{"compound": "wurtzite gallium nitride", "space_group": "P6_3mc", "system": "native N interstitial complexed with a Mn-on-Ga substitution, charge +1, spin 2, about Cs symmetry, nucleus: Ga with 4 N at 1.94 to 1.96 Å, 3.17 Å from the atom with the most spin, mean of 2 alike", "method": "DFT-HSE06", "remark": "a state with opposed spins is lower; not HSE06's ground state; the isotropic part lacks core polarization", "principal ⁶⁹Ga hyperfine value (smallest in size) [MHz]": 12.8, "principal ⁶⁹Ga hyperfine value (middle in size) [MHz]": 13.3, "principal ⁶⁹Ga hyperfine value (largest in size) [MHz]": 16.5}
{"compound": "monoclinic gallium oxide", "system": "Sn-on-Ga substitution complexed with a Li-on-Ga substitution, charge +1, spin 1, on the Ga site with 4 O at a mean 1.84 Å and the Ga site with 6 O at a mean 2.00 Å, about Cs symmetry, nucleus: Ga with 4 O at 1.82 to 1.86 Å, 3.3 Å from the atom with the most spin", "method": "DFT-HSE06", "remark": "the isotropic part lacks core polarization", "principal ⁶⁹Ga hyperfine value (smallest in size) [MHz]": -14.0, "principal ⁶⁹Ga hyperfine value (middle in size) [MHz]": -15.2, "principal ⁶⁹Ga hyperfine value (largest in size) [MHz]": -15.2}